Task: estimate the DFT (r2SCAN) result for Zr₈Sn₄CN₃ [P-3m1, No. 164].
Answer: C 2p electron count per atom (filled states) 3.2, occupied C 2p band center relative to the Fermi level -3.45 eV, N 2p electron count per atom (filled states) 4.0 and occupied N 2p band center relative to the Fermi level -5.50 eV

Q: What does DFT (r2SCAN) give for Y5Ge4 [Cmce]?
A: The ρλ along the worst axis is 324 ×10⁻¹⁶ Ω m².

Q: What does DFT (r2SCAN) give for Cr₂Ru₂N [R-3m, No. 166]?
A: The Fermi-level density of states is 0.59 per eV per atom.

Q: What does r2SCAN+rVV10 shifted to the HSE06 gap give for C14H10Cl4 [P21]?
A: The b-axis refractive index at 589 nm is 1.82, the n(589 nm) at 11° from c is 1.83 and the refractive index n at 27° from [100] (λ = 589 nm) is 1.86.